alpha-cristobalite SiO2 (101) surface carrying 4.9 × 10¹⁴ single silanols/cm², band of the O-H stretch of OH bonded to Hf (the 2nd highest in wavenumber of 3 such; one mode per cell) at the reacting site before the step Hf-O-H* + SiCl4 → Hf-O-SiCl3* + HCl (earlier: HfCl4 binds at O-H and loses Cl as HCl, then H2O replaces the grafted group's Cl with OH, releasing HCl (three times)), 1.6 nm² surface cell by rev-vdW-DF2 (remark: such values missed their lab check in r2SCAN+rVV10) → vibrational frequency in the harmonic approximation 3728 cm^-1
clean, 2×1-reconstructed (001) face of silicon, band of the antisymmetric deformation of CH3 bonded to Si (2 modes per cell) at the reacting site after the step SiH3CH3(g) → SiH2CH3* + H* (at the two atoms of one dimer (bare Si and bare Ge)), 2.4 nm² surface cell by r2SCAN+rVV10 (remark: the product may have lower forms) → harmonic band position averaged over modes with intensities as weights 1438 cm^-1, harmonic frequency with H replaced by D 1038 cm^-1